Compound; Case; Functional; Remark; Result
gaseous AlF2(thf); name: difluoro(tetrahydrofuran)aluminium; ωB97M-V//ωB97X-D3(BJ); not checked against measurements; first adiabatic ionization energy 5.60 eV
elementary step HCOOH* + O* → HCOO* + OH* on Mo(111); -; harmonic transition-state theory on rev-vdW-DF2; this method missed its lab check on barriers; "common logarithm of the rate constant of the forward reaction in s⁻¹ per site, at 200 °C and unit coverages 13.0; common logarithm of the rate constant of the forward reaction in s⁻¹ per site, at 300 °C and unit coverages 12.9; common logarithm of the rate constant of the forward reaction in s⁻¹ per site, at 400 °C and unit coverages 12.8; log10(k_rev/s⁻¹) at 300 °C, per site at unit coverages 8.9"
amorphous SiO₂ film surface with an areal OH density of 4.1/nm²; "reaction [C4H9O3P]H* + RuCp2 → [C4H9O3P]Ru(C5H5)* + CpH (RuCp2 = bis(cyclopentadienyl)ruthenium) at a full inhibitor layer of butylphosphonic acid (bound by BuPO3H2 + OH* → PC4H10O3* + H2O; 3.4 per nm²), less one molecule per cell,, 1.45 nm² cell, gas at 10 Pa"; transition-state theory on HSE06-D3(BJ)//r2SCAN+rVV10; "not checked against measurements; one patch of a glass that a learned potential made; the slab has a lower form; with estimated vibrations"; "log10 of the net rate per site in s⁻¹ at 150 °C, ignoring competing reactions -17.6; log10 of the net rate per site in s⁻¹ at 250 °C, ignoring competing reactions -14.4; log10 of the net rate per site in s⁻¹ at 350 °C, ignoring competing reactions -12.2"
gas-phase dissociative ionization e⁻ + Si(NMe2)2(OEt) → Si(NMe2)(OEt) + NMe2⁺ + 2 e⁻; -; PBE0-D3(BJ)//ωB97X-D3(BJ); "not checked against measurements; a ground state's spin is unsure; the ion is taken intact, though it has a lower isomer"; thermodynamic threshold energy at 0 K 10.59 eV